Calculated properties

## CaGeN2 (space group I-42d)
r2SCAN+rVV10 results
density: 4.50 g cm⁻³
decomposition energy (negative if stable): -141 meV atom⁻¹
cohesion energy: 4.83 eV per atom